Formula & Symmetry & Case & Method & Result \\
\hline
LaIrSn3 & I4mm & (100) surface, 4.8 Å film & PBEsol & vacuum work function 4.05 eV \\
Ga1 Se1 Zr1(100) surface & P4/nmm & 5.5 Å film & HSE06 & calculated band gap 0.00 eV \\
Fe2 Mn2 Ni5 Pd1 & Pmmm & - & PBEsol & mean atomic volume 11.4 Å3/atom \\
In3Ga3SSe5 & - & sheet & r2SCAN & unit-cell parameter a 3.864 Å; cell length b 20.15 Å; separation of the outermost nuclei along the surface normal 5.434 Å \\
Ca1 Ir1 O3 & P6$_3$22 & - & MN15-L & density of states N(E) averaged over approximately E$_F$ ± 0.4 eV 0.433 states/eV per atom \\
PaP2 & P4/nmm & neutral P vacancy (5-fold site), 24-atom cell & r2SCAN & average outward displacement of the defect's nearest neighbors 0.090 Å; displacement d$_{max}$ of the most displaced host atom 0.303 Å \\
Fe8 N1 & - & (101)-cut slab, about 8 Å thick & BLYP & density of states N(E) averaged over approximately E$_F$ ± 0.2 eV 0.954 states/eV per atom; spin polarization around the Fermi energy -23.33 %; maximum site-projected spin moment 2.757 μB \\
CsCaMnCl6 & C2 & - & EV93 & maximum site-projected spin moment 3.743 μB \\